Within WC, LiNi2Al (space group P4/mmm) (on the lattice of MgNi2Al) is found to have a density of states within about 0.2 eV of the Fermi level of 0.468 states/eV per atom and a mean Fermi velocity of 4.848 10⁵ m/s.
Within rSCAN, orthorhombic LaZn2GeC (space group Cmcm) is found to have a density of states within about 0.2 eV of the Fermi level of 0.410 states/eV per atom.
Within HSE06+D3(BJ), orthorhombic C2H6S2 (space group P2_12_12_1) (+4.5% shear, axes [100] and [010]) is found to have a calculated band gap of 5.34 eV.
Within DFT-PBEsol, orthorhombic Hf5In (space group Cmmm) is found to have a volume of 21.2 Å³/atom.
Within DFT-HSE06, Cu3Au-type ScIr3 is found to have a bulk modulus of 271 GPa.
Within M06-SX, hexagonal Pt2Si3 (space group P6_3/mmc) (under 12 GPa) is found to have a calculated band gap of 0.00 eV.
triclinic InAu2Bi (space group P-1) was studied in PET-OMat-S (machine-learned potential), where its volume equals 24.8 Å³/atom.
Ba2TiRuO6 (space group P4/mmm) was studied in LDA+U, where its density of states within about 0.2 eV of the Fermi level equals 0.411 states/eV per atom.